{"compound": "bare Mo(110) as against amorphous SiO₂ with 4.1 × 10¹⁴ OH/cm²", "system": "initial uptake of MoOF4 after the inhibitor (dimethylamino)trimethylsilane (100 Pa; a full layer wherever it stays), precursor pressure of 10 Pa", "method": "transition-state theory on r2SCAN+rVV10 (no better than guessing on published processes)", "remark": "this method missed its lab check on sticking probabilities; first steps on ideal surfaces, not a film's selectivity; one patch of a glass that a learned potential made; the slab has a lower form; this approach missed its lab check on selectivity; uptake on Mo(110) may be too high", "log10(R_Mo(110)/R_SiO₂) for uptake at 250 °C": 11.2}